Relaxed structures from a DFT study of these cases:
- atomic F on the Si-terminated PtSi(011) surface; axes b < a < c, 1.3 F atoms/nm²
- subsurface interstitial F under the Si-terminated PtSi(011) surface; axes b < a < c, 1.3 F atoms/nm²
- inward diffusion of F at the Si-terminated PtSi(011) surface; axes b < a < c, 1.3 F atoms/nm²
- outward diffusion of F at the Si-terminated PtSi(011) surface; axes b < a < c, 1.3 F atoms/nm²
- the transition state for diffusion of F into the Si-terminated PtSi(011) surface; axes b < a < c, 1.3 F atoms/nm²

They can include metastable forms, forms that only their symmetry keeps from distorting, and reference structures, such as a clean host or a free molecule. Many lattices were held, and may come from another functional. Learned potentials proposed many of the starting structures, and made any amorphous part.

A slab (1 F, 32 Pt and 32 Si atoms), relaxed in rev-vdW-DF2 with the first 20 atoms held:
65
Lattice="8.9815 0 0 -1.863 8.7861 0 0 0 24.9" pbc="T T F"
Si 0.197 2.176 5.5
Si 5.962 3.749 5.5
Si 3.756 6.569 5.5
Si 0.54 8.143 5.5
Pt 2.426 1.629 6.359
Pt 6.959 1.682 6.359
Pt 5.985 6.022 6.359
Pt 1.537 6.075 6.359
Pt -0.69 4.241 6.709
Pt 3.758 4.189 6.709
Pt -1.664 8.582 6.709
Pt 2.869 8.634 6.709
Si 4.755 2.121 7.567
Si 1.539 3.695 7.567
Si -0.667 6.514 7.567
Si 5.098 8.088 7.567
Si 1.659 0.991 8.597
Si 7.425 2.565 8.597
Si 5.218 5.384 8.597
Si 2.002 6.958 8.597
Pt 3.867 0.465 9.507
Pt 8.392 0.517 9.5
Pt 2.974 4.917 9.513
Pt 7.425 4.856 9.515
Pt 5.194 3.049 9.797
Pt 0.728 3.073 9.802
Pt -0.231 7.437 9.797
Pt 4.287 7.474 9.817
Si 6.163 0.96 10.64
Si 2.975 2.554 10.628
Si 0.744 5.349 10.63
Si 6.532 6.943 10.635
Si -0.138 1.425 11.723
Si 6.63 4.227 11.734
Si 3.421 5.828 11.734
Si 1.22 8.626 11.733
Pt -0.136 3.702 12.627
Pt 4.407 3.762 12.613
Pt -1.013 8.141 12.598
Pt 3.422 8.093 12.683
Pt 2.16 1.912 12.814
Pt 6.638 1.879 12.839
Pt 1.203 6.266 12.817
Pt 5.72 6.296 12.826
Si 4.407 1.47 13.71
Si 2.126 4.167 13.73
Si -1.014 5.842 13.734
Si 5.711 8.557 13.717
Si 1.209 0.305 14.896
Si 7.959 3.127 14.921
Si 4.757 4.703 14.926
Si 2.538 7.502 14.947
Pt 1.258 2.646 15.607
Pt 0.28 6.968 15.638
Pt 4.832 7.059 15.629
Pt 5.689 2.574 15.677
Pt 3.458 0.846 15.797
Pt 7.961 0.811 15.821
Pt 2.506 5.203 15.831
Pt 7.01 5.225 15.82
Si 5.723 0.308 16.684
Si 3.479 3.134 16.785
Si 0.27 4.681 16.791
Si 7.066 7.521 16.788
F 5.53 0.092 18.278

A slab (1 F, 32 Pt and 32 Si atoms), relaxed in rev-vdW-DF2 with the first 20 atoms held:
65
Lattice="8.9815 0 0 -1.863 8.7861 0 0 0 24.9" pbc="T T F"
Si 0.197 2.176 5.5
Si 5.962 3.749 5.5
Si 3.756 6.569 5.5
Si 0.54 8.143 5.5
Pt 2.426 1.629 6.359
Pt 6.959 1.682 6.359
Pt 5.985 6.022 6.359
Pt 1.537 6.075 6.359
Pt -0.69 4.241 6.709
Pt 3.758 4.189 6.709
Pt -1.664 8.582 6.709
Pt 2.869 8.634 6.709
Si 4.755 2.121 7.567
Si 1.539 3.695 7.567
Si -0.667 6.514 7.567
Si 5.098 8.088 7.567
Si 1.659 0.991 8.597
Si 7.425 2.565 8.597
Si 5.218 5.384 8.597
Si 2.002 6.958 8.597
Pt 8.383 0.525 9.502
Pt 2.983 4.913 9.506
Pt 3.856 0.468 9.591
Pt 7.41 4.857 9.567
Pt -0.214 7.441 9.703
Pt 5.188 3.044 9.773
Pt 0.727 3.073 9.823
Pt 4.269 7.469 9.827
Si 6.149 0.953 10.635
Si 2.979 2.578 10.638
Si 0.744 5.365 10.591
Si 6.51 6.945 10.629
Si -0.151 1.437 11.78
Si 6.624 4.239 11.786
Si 3.393 5.9 11.753
Si 1.142 8.663 11.828
Pt -1.192 8.037 12.349
Pt 4.374 3.797 12.592
Pt -0.126 3.707 12.686
Pt 6.56 1.88 12.769
Pt 2.145 2.019 12.77
Pt 1.162 6.275 12.751
Pt 5.63 6.314 12.9
Pt 3.332 8.131 12.869
Si -1.037 5.855 13.658
Si 4.339 1.54 13.848
Si 2.132 4.249 13.805
Si 5.715 8.623 13.778
F -0.157 8.591 14.509
Si 4.846 4.831 14.85
Si 8.177 3.18 14.983
Si 2.696 7.717 15.245
Pt 5.874 2.733 15.557
Pt 7.131 5.26 15.773
Pt 2.679 5.397 15.848
Pt 5.015 7.156 15.809
Pt 8.133 0.923 15.871
Pt 1.432 2.858 15.914
Si 1.518 0.441 16.045
Pt 3.785 1.122 16.2
Si 0.37 4.989 16.711
Si 6.006 0.472 16.899
Si 3.776 3.438 16.891
Pt 0.819 7.296 16.885
Si 7.295 7.307 16.941

A slab (1 F, 32 Pt and 32 Si atoms), relaxed in rev-vdW-DF2 with the first 20 atoms held:
65
Lattice="8.9815 0 0 -1.863 8.7861 0 0 0 24.9" pbc="T T F"
Si 0.197 2.176 5.5
Si 5.962 3.749 5.5
Si 3.756 6.569 5.5
Si 0.54 8.143 5.5
Pt 2.426 1.629 6.359
Pt 6.959 1.682 6.359
Pt 5.985 6.022 6.359
Pt 1.537 6.075 6.359
Pt -0.69 4.241 6.709
Pt 3.758 4.189 6.709
Pt -1.664 8.582 6.709
Pt 2.869 8.634 6.709
Si 4.755 2.121 7.567
Si 1.539 3.695 7.567
Si -0.667 6.514 7.567
Si 5.098 8.088 7.567
Si 1.659 0.991 8.597
Si 7.425 2.565 8.597
Si 5.218 5.384 8.597
Si 2.002 6.958 8.597
Pt 8.4 0.534 9.527
Pt 2.973 4.928 9.514
Pt 7.417 4.876 9.541
Pt 3.869 0.46 9.557
Pt 5.228 3.041 9.697
Pt 0.729 3.097 9.808
Pt -0.223 7.44 9.786
Pt 4.288 7.478 9.834
Si 6.15 0.967 10.646
Si 2.97 2.546 10.598
Si 6.542 6.975 10.639
Si 0.739 5.361 10.678
Si -0.196 1.482 11.757
Si 6.578 4.29 11.776
Si 3.43 5.866 11.765
Si 1.227 8.648 11.788
Pt 4.314 3.649 12.331
Pt -0.194 3.769 12.636
Pt -1.026 8.211 12.58
Pt 2.13 1.927 12.82
Pt 6.546 1.901 12.816
Pt 5.704 6.385 12.776
Pt 3.365 8.095 12.842
Pt 1.186 6.294 12.871
Si 2.226 4.26 13.701
Si 4.383 1.593 13.841
Si -1.067 5.964 13.762
Si 5.626 8.585 13.802
F 3.709 4.993 14.566
Si 1.217 0.475 14.828
Si 7.829 3.356 14.907
Si 2.586 7.747 15.213
Pt 1.16 2.902 15.348
Pt 0.322 7.18 15.625
Pt 5.67 2.843 15.69
Pt 7.978 1.036 15.753
Pt 7.006 5.475 15.924
Pt 3.41 1.143 15.961
Pt 4.854 7.39 16.071
Si 4.63 4.984 16.165
Si 0.389 4.887 16.597
Si 5.702 0.713 16.869
Si 7.197 7.832 16.862
Pt 2.534 5.797 16.958
Si 2.778 3.332 17.067

A slab (1 F, 32 Pt and 32 Si atoms), relaxed in rev-vdW-DF2 with the first 20 atoms held:
65
Lattice="8.9815 0 0 -1.863 8.7861 0 0 0 24.9" pbc="T T F"
Si 0.197 2.176 5.5
Si 5.962 3.749 5.5
Si 3.756 6.569 5.5
Si 0.54 8.143 5.5
Pt 2.426 1.629 6.359
Pt 6.959 1.682 6.359
Pt 5.985 6.022 6.359
Pt 1.537 6.075 6.359
Pt -0.69 4.241 6.709
Pt 3.758 4.189 6.709
Pt -1.664 8.582 6.709
Pt 2.869 8.634 6.709
Si 4.755 2.121 7.567
Si 1.539 3.695 7.567
Si -0.667 6.514 7.567
Si 5.098 8.088 7.567
Si 1.659 0.991 8.597
Si 7.425 2.565 8.597
Si 5.218 5.384 8.597
Si 2.002 6.958 8.597
Pt 8.408 0.534 9.534
Pt 2.964 4.919 9.505
Pt 7.437 4.869 9.519
Pt 3.854 0.468 9.587
Pt 5.211 3.044 9.715
Pt 0.724 3.087 9.83
Pt -0.211 7.451 9.786
Pt 4.274 7.479 9.815
Si 6.555 6.994 10.549
Si 6.159 0.974 10.632
Si 2.943 2.527 10.643
Si 0.737 5.355 10.649
Si 6.541 4.265 11.738
Si -0.171 1.473 11.779
Si 3.421 5.844 11.765
Si 1.21 8.633 11.821
Pt 4.199 3.597 12.351
Pt 5.757 6.441 12.632
Pt -0.205 3.737 12.743
Pt -1.033 8.204 12.692
Pt 6.569 1.924 12.799
Pt 1.152 6.28 12.801
Pt 3.414 8.106 12.77
Pt 2.099 1.873 12.918
Si 4.427 1.558 13.843
Si 2.105 4.202 13.766
Si -1.08 5.913 13.812
Si 5.63 8.591 13.818
F 4.914 4.878 14.226
Si 1.248 0.399 14.941
Si 7.964 3.228 15.038
Si 2.682 7.586 15.07
Pt 0.35 7.082 15.618
Pt 1.275 2.727 15.679
Pt 5.789 2.573 15.82
Pt 3.481 0.897 15.909
Pt 8.007 0.875 15.861
Si 4.842 4.788 15.931
Pt 2.489 5.294 15.905
Pt 7.148 5.377 16.065
Pt 4.891 7.181 16.119
Si 5.714 0.426 16.937
Si 0.349 4.756 16.886
Si 7.243 7.7 16.904
Si 3.353 3.086 17.033

A slab (1 F, 32 Pt and 32 Si atoms), relaxed in rev-vdW-DF2 with the first 20 atoms held:
65
Lattice="8.9815 0 0 -1.863 8.7861 0 0 0 24.9" pbc="T T F"
Si 0.197 2.176 5.5
Si 5.962 3.749 5.5
Si 3.756 6.569 5.5
Si 0.54 8.143 5.5
Pt 2.426 1.629 6.359
Pt 6.959 1.682 6.359
Pt 5.985 6.022 6.359
Pt 1.537 6.075 6.359
Pt -0.69 4.241 6.709
Pt 3.758 4.189 6.709
Pt -1.664 8.582 6.709
Pt 2.869 8.634 6.709
Si 4.755 2.121 7.567
Si 1.539 3.695 7.567
Si -0.667 6.514 7.567
Si 5.098 8.088 7.567
Si 1.659 0.991 8.597
Si 7.425 2.565 8.597
Si 5.218 5.384 8.597
Si 2.002 6.958 8.597
Pt 8.398 0.504 9.553
Pt 7.406 4.922 9.599
Pt 3.039 4.988 9.559
Pt 3.851 0.425 9.663
Pt 0.602 3.108 9.728
Pt 5.294 3.097 9.716
Pt -0.213 7.398 9.775
Pt 4.302 7.512 9.83
Si 2.964 2.631 10.011
Si 6.146 0.983 10.691
Si 0.759 5.324 10.697
Si 6.52 6.967 10.682
F 2.848 2.769 11.636
Si -0.128 1.429 11.804
Si 6.614 4.196 11.836
Si 3.457 5.74 11.888
Si 1.155 8.578 11.907
Pt -1.128 8.031 12.589
Pt -0.131 3.655 12.797
Pt 3.39 8.041 12.77
Pt 6.598 1.86 12.877
Pt 1.197 6.208 12.895
Pt 5.734 6.313 12.87
Pt 4.509 3.866 13.122
Pt 1.936 1.575 13.36
Si -1.017 5.819 13.829
Si 5.66 8.563 13.802
Si 4.366 1.489 13.873
Si 2.123 4.025 13.96
Si 2.531 7.507 15.038
Si 8.003 3.134 15.084
Si 1.191 0.31 15.182
Si 4.744 4.729 15.299
Pt 0.264 6.97 15.733
Pt 5.719 2.57 15.758
Pt 4.824 7.071 15.756
Pt 7.925 0.816 15.923
Pt 3.471 0.831 16
Pt 1.247 2.668 16
Pt 2.473 5.227 16.005
Pt 7.026 5.246 15.955
Si 5.69 0.308 16.9
Si 7.038 7.521 16.932
Si 3.5 3.099 17.044
Si 0.241 4.719 16.969

A slab (1 F, 32 Pt and 32 Si atoms), relaxed in rev-vdW-DF2 with the first 20 atoms held:
65
Lattice="8.9815 0 0 -1.863 8.7861 0 0 0 24.9" pbc="T T F"
Si 0.197 2.176 5.5
Si 5.962 3.749 5.5
Si 3.756 6.569 5.5
Si 0.54 8.143 5.5
Pt 2.426 1.629 6.359
Pt 6.959 1.682 6.359
Pt 5.985 6.022 6.359
Pt 1.537 6.075 6.359
Pt -0.69 4.241 6.709
Pt 3.758 4.189 6.709
Pt -1.664 8.582 6.709
Pt 2.869 8.634 6.709
Si 4.755 2.121 7.567
Si 1.539 3.695 7.567
Si -0.667 6.514 7.567
Si 5.098 8.088 7.567
Si 1.659 0.991 8.597
Si 7.425 2.565 8.597
Si 5.218 5.384 8.597
Si 2.002 6.958 8.597
Pt 7.539 5.114 9.277
Pt 3.851 0.448 9.558
Pt 8.4 0.541 9.636
Pt 2.977 4.909 9.579
Pt 5.097 3.002 9.661
Pt 0.727 3.083 9.761
Pt 4.288 7.504 9.775
Pt -0.183 7.515 9.882
Si 0.745 5.354 10.643
Si 6.526 6.931 10.633
Si 6.125 0.98 10.708
Si 2.944 2.548 10.679
F 6.999 3.847 11.094
Si 3.431 5.69 11.829
Si 1.202 8.558 11.785
Si -0.146 1.411 11.884
Si 6.668 4.076 12.69
Pt 3.398 7.97 12.688
Pt 2.175 1.844 12.849
Pt 5.701 6.253 12.811
Pt -1.022 8.107 12.77
Pt 1.176 6.184 12.872
Pt 6.548 1.67 13.024
Pt 4.351 3.659 12.955
Pt -0.101 3.471 13.255
Si 4.333 1.288 13.843
Si 2.134 4.147 13.912
Si -0.986 5.853 13.942
Si 5.687 8.427 13.862
Si 2.543 7.377 14.999
Si 1.187 0.202 15.061
Si 4.749 4.574 15.245
Si 7.969 3.009 15.463
Pt 1.324 2.525 15.743
Pt 4.82 6.926 15.734
Pt 0.291 6.882 15.824
Pt 3.457 0.687 15.946
Pt 5.676 2.422 15.872
Pt 7.908 0.66 15.997
Pt 6.997 5.163 16.041
Pt 2.508 5.124 16.052
Si 5.666 0.107 16.918
Si 3.445 2.971 16.99
Si 0.32 4.65 17.045
Si 7.068 7.437 16.988

A slab (1 F, 32 Pt and 32 Si atoms), relaxed in rev-vdW-DF2 with the first 20 atoms held:
65
Lattice="8.9815 0 0 -1.863 8.7861 0 0 0 24.9" pbc="T T F"
Si 0.197 2.176 5.5
Si 5.962 3.749 5.5
Si 3.756 6.569 5.5
Si 0.54 8.143 5.5
Pt 2.426 1.629 6.359
Pt 6.959 1.682 6.359
Pt 5.985 6.022 6.359
Pt 1.537 6.075 6.359
Pt -0.69 4.241 6.709
Pt 3.758 4.189 6.709
Pt -1.664 8.582 6.709
Pt 2.869 8.634 6.709
Si 4.755 2.121 7.567
Si 1.539 3.695 7.567
Si -0.667 6.514 7.567
Si 5.098 8.088 7.567
Si 1.659 0.991 8.597
Si 7.425 2.565 8.597
Si 5.218 5.384 8.597
Si 2.002 6.958 8.597
Pt 8.425 0.462 9.354
Pt 3.798 0.448 9.478
Pt 2.973 4.944 9.581
Pt 7.405 4.858 9.578
Pt 0.739 3.093 9.81
Pt 5.172 3.051 9.819
Pt -0.247 7.417 9.821
Pt 4.296 7.454 9.807
Si 6.001 0.897 10.543
Si 2.994 2.626 10.725
Si 0.752 5.383 10.715
Si 6.533 7 10.672
F 7.281 1.594 11.527
Si 0.149 1.683 11.701
Si 3.439 5.895 11.79
Si 1.177 8.712 11.759
Si 6.683 4.355 11.895
Pt 3.447 8.245 12.564
Pt -0.026 3.916 12.712
Pt -1.068 8.372 12.673
Pt 4.467 3.923 12.776
Pt 1.241 6.428 12.902
Pt 5.768 6.487 12.894
Pt 2.279 2.044 12.994
Si 4.562 1.512 13.724
Pt 6.729 2.444 13.686
Si 7.448 -0.001 13.834
Si -0.989 6.036 13.844
Si 2.192 4.328 13.858
Si 2.59 7.729 14.935
Si 1.233 0.569 14.98
Si 4.83 4.886 15.081
Si 8.042 3.408 15.379
Pt 0.312 7.235 15.674
Pt 4.848 7.26 15.696
Pt 3.556 1.073 15.818
Pt 1.349 2.87 15.777
Pt 2.535 5.454 15.927
Pt 7.955 1.026 15.957
Pt 7.059 5.503 15.991
Pt 5.698 2.895 16.22
Si 5.709 0.482 16.907
Si 3.478 3.389 16.929
Si 7.107 7.798 16.876
Si 0.361 5.054 17.01

A slab (1 F, 32 Pt and 32 Si atoms), relaxed in rev-vdW-DF2 with the first 20 atoms held:
65
Lattice="8.9815 0 0 -1.863 8.7861 0 0 0 24.9" pbc="T T F"
Si 0.197 2.176 5.5
Si 5.962 3.749 5.5
Si 3.756 6.569 5.5
Si 0.54 8.143 5.5
Pt 2.426 1.629 6.359
Pt 6.959 1.682 6.359
Pt 5.985 6.022 6.359
Pt 1.537 6.075 6.359
Pt -0.69 4.241 6.709
Pt 3.758 4.189 6.709
Pt -1.664 8.582 6.709
Pt 2.869 8.634 6.709
Si 4.755 2.121 7.567
Si 1.539 3.695 7.567
Si -0.667 6.514 7.567
Si 5.098 8.088 7.567
Si 1.659 0.991 8.597
Si 7.425 2.565 8.597
Si 5.218 5.384 8.597
Si 2.002 6.958 8.597
Pt 3.846 0.491 9.448
Pt 7.441 4.874 9.43
Pt 8.409 0.524 9.535
Pt 2.996 4.918 9.557
Pt 0.731 3.111 9.784
Pt 4.291 7.479 9.786
Pt 5.22 3.025 9.861
Pt -0.208 7.432 9.859
Si 2.977 2.578 10.639
Si 6.546 6.962 10.604
Si 6.154 0.929 10.711
Si 0.773 5.358 10.737
Si 6.674 4.13 11.629
Si -0.097 1.46 11.713
Si 1.083 8.654 11.663
Si 3.443 5.842 11.768
Pt 3.191 8.227 12.448
Pt -0.097 3.733 12.626
Pt 5.894 6.019 12.644
Pt 2.173 1.924 12.802
Pt 4.359 3.756 12.783
Pt -1.019 8.151 12.795
Pt 6.648 1.953 12.893
Pt 1.26 6.265 12.99
Si 4.408 1.431 13.788
Si 2.133 4.153 13.836
Si -0.984 5.835 13.84
Si 7.921 0.266 13.899
F 5.039 7.732 13.904
Si 7.945 3.1 14.979
Si 1.244 0.236 15.135
Si 4.763 4.672 15.097
Si 2.537 7.41 15.107
Pt 1.244 2.598 15.642
Pt 5.726 2.5 15.751
Pt 0.27 6.894 15.84
Pt 3.473 0.802 15.904
Pt 6.971 5.182 15.9
Pt 2.491 5.111 15.997
Pt 7.949 0.751 16.147
Pt 4.696 6.885 16.338
Si 5.637 0.251 16.903
Si 3.504 3.059 16.899
Si 0.245 4.589 16.909
Si 7.04 7.397 16.943

A slab (1 F, 32 Pt and 32 Si atoms), relaxed in rev-vdW-DF2 with the first 20 atoms held:
65
Lattice="8.9815 0 0 -1.863 8.7861 0 0 0 24.9" pbc="T T F"
Si 0.197 2.176 5.5
Si 5.962 3.749 5.5
Si 3.756 6.569 5.5
Si 0.54 8.143 5.5
Pt 2.426 1.629 6.359
Pt 6.959 1.682 6.359
Pt 5.985 6.022 6.359
Pt 1.537 6.075 6.359
Pt -0.69 4.241 6.709
Pt 3.758 4.189 6.709
Pt -1.664 8.582 6.709
Pt 2.869 8.634 6.709
Si 4.755 2.121 7.567
Si 1.539 3.695 7.567
Si -0.667 6.514 7.567
Si 5.098 8.088 7.567
Si 1.659 0.991 8.597
Si 7.425 2.565 8.597
Si 5.218 5.384 8.597
Si 2.002 6.958 8.597
Pt 3.866 0.465 9.534
Pt 8.39 0.515 9.481
Pt 2.967 4.919 9.52
Pt 7.42 4.856 9.53
Pt 0.73 3.066 9.801
Pt 5.195 3.053 9.756
Pt -0.222 7.438 9.781
Pt 4.291 7.452 9.846
Si 6.151 0.954 10.604
Si 0.734 5.344 10.629
Si 6.552 6.964 10.609
Si 2.984 2.586 10.658
Si -0.168 1.421 11.724
Si 6.569 4.236 11.757
Si 3.373 5.797 11.795
Si 1.213 8.621 11.76
Pt -0.165 3.703 12.608
Pt 4.32 3.71 12.588
Pt -1.047 8.137 12.582
Pt 5.675 6.316 12.711
Pt 2.12 1.908 12.825
Pt 6.57 1.894 12.765
Pt 1.126 6.265 12.807
Pt 3.398 8.055 12.764
Si 4.378 1.467 13.734
Si 5.659 8.571 13.669
Si 2.131 4.203 13.756
Si -1.128 5.79 13.753
Si 1.2 0.344 14.842
Si 7.942 3.097 14.856
Si 2.516 7.529 14.997
F 5.046 6.016 15.444
Pt 0.193 7.018 15.536
Pt 1.184 2.629 15.627
Pt 5.718 2.555 15.611
Pt 7.976 0.755 15.738
Pt 3.407 0.869 15.85
Pt 2.249 5.138 15.999
Pt 7.128 5.089 15.952
Si 3.579 3.25 16.283
Si 5.738 0.281 16.584
Si 3.997 6.483 16.701
Si 0.14 4.492 16.948
Si 7.286 7.612 16.857
Pt 5.294 7.8 17.972

A slab (1 F, 32 Pt and 32 Si atoms), relaxed in rev-vdW-DF2 with the first 20 atoms held:
65
Lattice="8.9815 0 0 -1.863 8.7861 0 0 0 24.9" pbc="T T F"
Si 0.197 2.176 5.5
Si 5.962 3.749 5.5
Si 3.756 6.569 5.5
Si 0.54 8.143 5.5
Pt 2.426 1.629 6.359
Pt 6.959 1.682 6.359
Pt 5.985 6.022 6.359
Pt 1.537 6.075 6.359
Pt -0.69 4.241 6.709
Pt 3.758 4.189 6.709
Pt -1.664 8.582 6.709
Pt 2.869 8.634 6.709
Si 4.755 2.121 7.567
Si 1.539 3.695 7.567
Si -0.667 6.514 7.567
Si 5.098 8.088 7.567
Si 1.659 0.991 8.597
Si 7.425 2.565 8.597
Si 5.218 5.384 8.597
Si 2.002 6.958 8.597
Pt 3.863 0.472 9.528
Pt 8.388 0.519 9.503
Pt 2.977 4.913 9.514
Pt 7.415 4.857 9.54
Pt 5.209 3.046 9.758
Pt 0.729 3.07 9.804
Pt -0.238 7.434 9.777
Pt 4.283 7.467 9.81
Si 6.162 0.961 10.632
Si 2.99 2.583 10.641
Si 0.739 5.346 10.618
Si 6.519 6.944 10.646
Si -0.168 1.458 11.727
Si 1.186 8.644 11.736
Si 6.597 4.237 11.773
Si 3.407 5.797 11.766
Pt -1.061 8.15 12.547
Pt -0.142 3.739 12.636
Pt 4.356 3.706 12.574
Pt 3.379 8.084 12.657
Pt 2.125 1.927 12.807
Pt 6.602 1.883 12.821
Pt 1.171 6.276 12.788
Pt 5.667 6.294 12.805
Si 4.38 1.489 13.729
Si -1.073 5.86 13.688
Si 5.647 8.539 13.693
Si 2.232 4.224 13.766
Si 1.15 0.371 14.811
Si 7.887 3.23 14.901
Si 2.548 7.543 14.937
Pt 1.187 2.704 15.51
Pt 5.63 2.696 15.548
Pt 0.227 7.048 15.523
Pt 7.893 0.885 15.723
Pt 4.785 7.105 15.723
Pt 3.396 0.847 15.785
Pt 6.991 5.317 15.829
Pt 2.464 5.292 15.88
Si 5.675 0.454 16.704
Si 0.237 4.784 16.732
Si 4.782 4.828 16.683
Si 7.077 7.652 16.765
Si 3.2 2.987 16.861
F 4.955 4.999 18.308

A slab (1 F, 32 Pt and 32 Si atoms), relaxed in rev-vdW-DF2 with the first 20 atoms held:
65
Lattice="8.9815 0 0 -1.863 8.7861 0 0 0 24.9" pbc="T T F"
Si 0.197 2.176 5.5
Si 5.962 3.749 5.5
Si 3.756 6.569 5.5
Si 0.54 8.143 5.5
Pt 2.426 1.629 6.359
Pt 6.959 1.682 6.359
Pt 5.985 6.022 6.359
Pt 1.537 6.075 6.359
Pt -0.69 4.241 6.709
Pt 3.758 4.189 6.709
Pt -1.664 8.582 6.709
Pt 2.869 8.634 6.709
Si 4.755 2.121 7.567
Si 1.539 3.695 7.567
Si -0.667 6.514 7.567
Si 5.098 8.088 7.567
Si 1.659 0.991 8.597
Si 7.425 2.565 8.597
Si 5.218 5.384 8.597
Si 2.002 6.958 8.597
Pt 8.378 0.521 9.484
Pt 2.981 4.915 9.504
Pt 3.867 0.459 9.575
Pt 7.407 4.853 9.57
Pt -0.213 7.43 9.704
Pt 5.186 3.043 9.777
Pt 0.709 3.076 9.826
Pt 4.282 7.47 9.823
Si 6.141 0.952 10.64
Si 0.746 5.353 10.61
Si 6.519 6.945 10.63
Si 2.97 2.572 10.652
Si -0.171 1.492 11.739
Si 6.635 4.236 11.799
Si 3.406 5.892 11.755
Si 1.189 8.66 11.813
Pt -1.159 8.134 12.325
Pt 4.352 3.78 12.603
Pt 6.558 1.899 12.771
Pt -0.093 3.699 12.771
Pt 1.174 6.312 12.753
Pt 2.138 1.91 12.899
Pt 5.675 6.33 12.871
Pt 3.359 8.136 12.888
Si -1.026 5.842 13.63
Si 2.154 4.264 13.776
Si 5.752 8.681 13.763
Si 4.38 1.513 13.895
Si 4.861 4.829 14.869
F -0.371 8.077 14.886
Si 1.53 1.061 15.039
Si 8.189 3.261 15.113
Si 2.576 7.642 15.231
Pt 5.87 2.732 15.615
Pt 4.945 7.22 15.635
Pt 7.123 5.396 15.79
Pt 8.224 0.933 15.907
Pt 2.691 5.305 15.87
Pt 3.675 1.046 16.196
Pt 1.308 2.959 16.468
Si -1.333 7.606 16.596
Si 5.975 0.446 16.773
Si 3.752 3.357 16.885
Si 0.291 5.09 16.851
Pt 0.989 7.262 17.101

A slab (1 F, 32 Pt and 32 Si atoms), relaxed in rev-vdW-DF2 with the first 20 atoms held:
65
Lattice="8.9815 0 0 -1.863 8.7861 0 0 0 24.9" pbc="T T F"
Si 0.197 2.176 5.5
Si 5.962 3.749 5.5
Si 3.756 6.569 5.5
Si 0.54 8.143 5.5
Pt 2.426 1.629 6.359
Pt 6.959 1.682 6.359
Pt 5.985 6.022 6.359
Pt 1.537 6.075 6.359
Pt -0.69 4.241 6.709
Pt 3.758 4.189 6.709
Pt -1.664 8.582 6.709
Pt 2.869 8.634 6.709
Si 4.755 2.121 7.567
Si 1.539 3.695 7.567
Si -0.667 6.514 7.567
Si 5.098 8.088 7.567
Si 1.659 0.991 8.597
Si 7.425 2.565 8.597
Si 5.218 5.384 8.597
Si 2.002 6.958 8.597
Pt 3.863 0.468 9.481
Pt 2.973 4.925 9.53
Pt 7.43 4.875 9.47
Pt 8.417 0.518 9.553
Pt 5.208 3.041 9.807
Pt 0.728 3.097 9.77
Pt 4.285 7.474 9.764
Pt -0.203 7.435 9.872
Si 2.969 2.552 10.569
Si 6.539 6.954 10.594
Si 6.168 0.942 10.652
Si 0.741 5.351 10.732
Si 6.619 4.261 11.703
Si 1.184 8.589 11.734
Si -0.117 1.374 11.781
Si 3.378 5.83 11.751
Pt -0.157 3.711 12.567
Pt 4.389 3.744 12.561
Pt 3.441 8.117 12.574
Pt 2.145 1.93 12.711
Pt 5.718 6.332 12.729
Pt 6.638 1.882 12.86
Pt -0.956 8.147 12.909
Pt 1.21 6.279 13.049
Si 4.392 1.443 13.669
Si 2.109 4.123 13.723
Si -1.066 5.817 13.771
Si 5.731 8.595 13.772
Si 4.678 4.655 14.818
Si 7.924 3.084 14.863
Si 2.318 7.557 14.882
Si 1.232 0.27 15.15
Pt 4.717 6.965 15.289
Pt 1.171 2.658 15.624
Pt 3.434 0.966 15.723
Pt 5.677 2.633 15.668
Pt 2.392 5.172 15.845
Pt 6.979 5.174 15.824
Pt 7.866 0.783 15.939
F -0.566 7.792 16.432
Si 0.185 4.727 16.638
Si 3.462 3.189 16.788
Si 6.554 7.337 16.865
Si 5.723 0.662 17.061
Pt 2.72 7.508 17.203

A slab (1 F, 32 Pt and 32 Si atoms), relaxed in rev-vdW-DF2 with the first 20 atoms held:
65
Lattice="8.9815 0 0 -1.863 8.7861 0 0 0 24.9" pbc="T T F"
Si 0.197 2.176 5.5
Si 5.962 3.749 5.5
Si 3.756 6.569 5.5
Si 0.54 8.143 5.5
Pt 2.426 1.629 6.359
Pt 6.959 1.682 6.359
Pt 5.985 6.022 6.359
Pt 1.537 6.075 6.359
Pt -0.69 4.241 6.709
Pt 3.758 4.189 6.709
Pt -1.664 8.582 6.709
Pt 2.869 8.634 6.709
Si 4.755 2.121 7.567
Si 1.539 3.695 7.567
Si -0.667 6.514 7.567
Si 5.098 8.088 7.567
Si 1.659 0.991 8.597
Si 7.425 2.565 8.597
Si 5.218 5.384 8.597
Si 2.002 6.958 8.597
Pt 8.296 0.477 9.306
Pt 7.426 4.85 9.544
Pt 3.014 4.93 9.516
Pt 3.809 0.423 9.701
Pt -0.24 7.403 9.744
Pt 5.178 2.992 9.79
Pt 0.817 3.208 9.847
Pt 4.284 7.417 9.88
Si 6.115 0.903 10.674
Si 0.826 5.435 10.693
Si 6.556 6.943 10.694
Si 2.998 2.547 10.833
Si 8.529 1.838 11.301
F 0.772 0.796 11.62
Si 6.743 4.247 11.8
Si 3.55 5.786 11.772
Si 1.309 8.569 11.997
Pt 4.545 3.736 12.643
Pt -0.009 3.7 12.79
Pt 3.566 8.044 12.794
Pt 6.764 1.824 12.853
Pt 1.396 6.194 12.892
Pt 5.802 6.227 12.92
Pt -0.898 7.804 13.007
Pt 2.477 1.872 13.194
Si 4.646 1.393 13.915
Si 2.283 4.148 13.859
Si -0.865 5.701 13.933
Si 5.856 8.521 13.851
Si 1.412 0.326 15.04
Si 4.947 4.683 14.991
Si 8.168 3.073 15.062
Si 2.73 7.489 15.078
Pt 5.889 2.55 15.744
Pt 5.022 7.014 15.747
Pt 1.449 2.638 15.835
Pt 0.465 6.923 15.781
Pt 2.705 5.176 15.943
Pt 3.655 0.805 15.999
Pt 8.125 0.786 15.974
Pt 7.18 5.167 16.009
Si 5.897 0.259 16.934
Si 3.703 3.116 16.918
Si 0.458 4.655 16.942
Si 7.247 7.485 16.889
